First-principles data

r2SCAN molecular dynamics gives one impact of a neutral 8 eV He atom on bare W(100) (incident along the normal, on a line that passes 0.70 Å from W at the top and 1.64 Å from W 1.5 Å below the top, slab at 0 K, depths below the host's highest atom, negative above it) (remark: one trajectory, not a mean) a slab kinetic energy at 0.7 fs of 0.00 eV, a slab kinetic energy at 4 fs of 0.00 eV, a slab kinetic energy at 7.3 fs of 0.00 eV, a slab kinetic energy at 10.7 fs of 0.00 eV, a slab kinetic energy at 13.8 fs of 0.07 eV and a slab kinetic energy at 15.9 fs of 0.25 eV.